crystal & space group & method & remark & ΔE$_{mix}$ vs. Fd-3m La$_2$Zr$_2$O$_7$ and Fd-3m Lu$_2$Zr$_2$O$_7$ [meV atom⁻¹] \\
\hline
LaLuZr2O7 & Imma & SevenNet-l3i5 (machine-learned potential) & doubtful: the cell and its end members may not have kept one structure & 9.168 \\